First-principles data

PBEsol gives a neutral Sb vacancy defect in cubic CrSbSe (#198) (supercell of 24 atoms) a computed largest eigenvalue gap in the neighborhood of the Fermi level of 0.202 eV and a computed occupied-unoccupied gap of 0.202 eV. r²SCAN+rVV10 predicts that monoclinic TlIn4I5 (#12) has a computed largest eigenvalue gap in the neighborhood of the Fermi level of 1.367 eV and a computed occupied-unoccupied gap of 1.367 eV. r²SCAN+rVV10 gives Sc incorporated on the Ta sublattice in 6H-Ba4Ta2O9 (#176) (substituted fraction x = 1/4) a computed largest eigenvalue gap in the neighborhood of the Fermi level of 4.226 eV and a computed occupied-unoccupied gap of 0.000 eV. OFR2 predicts that monoclinic BaH2O7Br2 (#15) has a computed largest eigenvalue gap in the neighborhood of the Fermi level of 3.985 eV and a computed occupied-unoccupied gap of 3.985 eV.